Calculated properties

Formula & Space group & System & Method & Remark & Result \\
\hline
CaF2-type CoSi$_2$ & - & under an applied pressure of 3 GPa & r2SCAN & without LO-TO splitting & highest-frequency Γ mode without LO–TO splitting 358 cm-1 \\
strontium zirconium tin oxide (Sr$_2$ZrSnO$_6$) & I4/m & - & PBE & doubtful & harmonic mean of the directional hole effective masses 2.380 m_0 \\